Calculated properties

When the reaction Al* + 3 F* + SiBr4(g) → Al vacancy + AlF2Br(g) + SiFBr3(g) at a top Al atom (originally bonded to 6 F) on α-AlF3(01-12) at its sixfold site (1.92 nm² cell) is calculated with RPBE//r²SCAN+rVV10 (remark: r2SCAN+rVV10 missed its lab check on which materials etch), the overall reaction energy, normalized per atom removed is 3.05 eV.
We ran r²SCAN+rVV10 on the reaction Sn* + 4 F* + 3 SiI4(g) → Sn vacancy + SnFI3(g) + 3 SiFI3(g) at a top Sn atom (originally bonded to 6 F) on SnF$_{4}$(001) surface (1.65 nm² cell) (remark: this method missed its lab check on which materials etch) and found that its overall reaction energy, normalized per atom removed is 0.88 eV.